Computed values

r²SCAN run on ordered Hf0.5Ti0.5O2 in Cmmm, (010) surface plane, terminated by O over HfTiO2 finished: empty surface states below conduction bottom = 0.13 eV, tensile surface stress averaged over directions = 1.5 N/m
r²SCAN run on AuScO2 in R-3m, (01-15) surface plane, terminated by half a plane of Au over O finished: empty surface states below conduction bottom = 1.13 eV, tensile surface stress averaged over directions = -0.1 N/m
r2SCAN+U run on pseudobrookite Fe2TiO5, (001) surface plane, terminated by Fe over O finished: empty surface states below conduction bottom = 0.41 eV, tensile surface stress averaged over directions = 1.3 N/m
r²SCAN run on Ho2Cu(SO4)2(TeO3)2 in P-1, (001) surface, ending in Ho over O (remark: 4f levels left out) finished: empty surface states below conduction bottom = 0.29 eV, tensile surface stress averaged over directions = 0.8 N/m
r²SCAN run on Ba4Mg(CN2)4F2 in P2_1/c, (100) surface plane, terminated by N over C finished: empty surface states below conduction bottom = 0.18 eV, tensile surface stress averaged over directions = -0.5 N/m
r²SCAN run on AgS2O6F2 in P2_1/c, (010) surface plane, terminated by half a plane of F over O, half a plane of O, S, S, O, O, 2 O (out of 3 O), half a plane of F and 2 Ag finished: empty surface states below conduction bottom = 0.50 eV, tensile surface stress averaged over directions = 0.4 N/m
r²SCAN run on MgCdO2 in R-3m, (10-17) surface, ending in half a plane of Cd over O finished: empty surface states below conduction bottom = 0.65 eV, tensile surface stress averaged over directions = 1.5 N/m
r²SCAN run on Ba2SmNbO6 in Fm-3m, (111) surface plane, terminated by half a plane of Sm over Ba (remark: 4f levels left out) finished: empty surface states below conduction bottom = 1.38 eV, tensile surface stress averaged over directions = 1.0 N/m